DFT results

SrCuZnAl (No. 160) by DFT-r2SCAN => closest Cu–Al contact distance 2.50 Å, closest Zn–Al contact distance 2.56 Å, closest Sr–Cu contact distance 3.09 Å